First-principles data

## gas-phase reaction between AlF3 and GeH3 yielding AlF2 and GeH3F by abstraction
ωB97X-D3(BJ) results
Hirshfeld charge on the Al in the first product: 0.60 e
Ge-F distance (new bond in the second product): 1.75 Å
Ge-F Mayer bond order (new bond in the second product): 0.92
Hirshfeld charge on the Ge in the second product: 0.41 e